{"compound": "Sc2PbHfO6", "space_group": "R3", "method": "DFT-r2SCAN", "lowest q = 0 optical phonon frequency ν_opt (minus sign if imaginary) [cm-1]": 81.18, "mean clamped-ion dielectric constant": 4.958, "isotropically averaged refractive index n(λ → ∞)": 2.227, "optical birefringence (extraordinary minus ordinary)": -0.061}
{"compound": "nickel monosilicide", "space_group": "Pmmn, no. 59", "method": "PET-MAD-S 1.6 (machine-learned potential)", "lowest q = 0 optical phonon frequency ν_opt (minus sign if imaginary) [cm-1]": 179.2}
{"compound": "AlGa₄P₄As", "space_group": "Imm2, no. 44", "system": "biaxially strained by +1.6% in the (010) plane, cell otherwise fixed", "method": "DFT-PBEsol", "lowest q = 0 optical phonon frequency ν_opt (minus sign if imaginary) [cm-1]": 67.50}
{"compound": "MgAs2", "space_group": "I4122", "system": "+5.4% shear strain between [110] and [001]", "method": "DFT-r2SCAN", "lowest q = 0 optical phonon frequency ν_opt (minus sign if imaginary) [cm-1]": 83.95, "lattice thermal conductivity at 300 K, averaged over x, y and z [W/m-K]": 6.481, "κ_lat ⊥ c at 300 K [W/m-K]": 5.597, "lattice thermal conductivity κL along c at 300 K [W/m-K]": 8.249, "average κL at 300 K (isotopically pure) [W/m-K]": 6.538}
{"compound": "Se", "space_group": "Cmme", "method": "HSE06+D3", "lowest q = 0 optical phonon frequency ν_opt (minus sign if imaginary) [cm-1]": -48.90}
{"compound": "K4Ta3NbO12", "space_group": "Im-3m", "method": "DFT-PBEsol", "remark": "doubtful: two programs disagree under PBEsol", "lowest q = 0 optical phonon frequency ν_opt (minus sign if imaginary) [cm-1]": -84.14}
{"compound": "Zn₃Cd₂SeTe₄", "space_group": "R3m, no. 160", "method": "PET-OMAD-S+D3(BJ) (machine-learned potential)", "lowest q = 0 optical phonon frequency ν_opt (minus sign if imaginary) [cm-1]": 23.22, "lattice thermal conductivity at 300 K, averaged over x, y and z [W/m-K]": 3.610, "κ_lat ⊥ c at 300 K [W/m-K]": 3.993, "average κL at 300 K (isotopically pure) [W/m-K]": 3.674}
{"compound": "Li₄OBr₂", "space_group": "I4/mmm, no. 139", "method": "r2SCAN+D3(BJ)-ATM", "lowest q = 0 optical phonon frequency ν_opt (minus sign if imaginary) [cm-1]": 92.98, "mean clamped-ion dielectric constant": 3.268, "isotropically averaged refractive index n(λ → ∞)": 1.808, "optical birefringence (extraordinary minus ordinary)": 0.001}
{"compound": "NaKCsSb", "space_group": "P3̄m1, no. 164", "system": "under uniaxial strain of -3% in the [112̄0] direction", "method": "DFT-r2SCAN", "lowest q = 0 optical phonon frequency ν_opt (minus sign if imaginary) [cm-1]": 35.08}
{"compound": "Au2Al3", "space_group": "P-3m1", "method": "DFT-PBEsol", "lowest q = 0 optical phonon frequency ν_opt (minus sign if imaginary) [cm-1]": 40.06}
{"compound": "Sr3CaZn2", "space_group": "P4/mmm", "method": "SevenNet-0 (machine-learned potential)", "lowest q = 0 optical phonon frequency ν_opt (minus sign if imaginary) [cm-1]": 36.87}
{"compound": "GaAl5N6", "space_group": "P3m1", "method": "DFT-r2SCAN", "lowest q = 0 optical phonon frequency ν_opt (minus sign if imaginary) [cm-1]": 98.85, "lattice thermal conductivity at 300 K, averaged over x, y and z [W/m-K]": 140.3, "κ_lat ⊥ c at 300 K [W/m-K]": 178.8, "average κL at 300 K (isotopically pure) [W/m-K]": 145.0}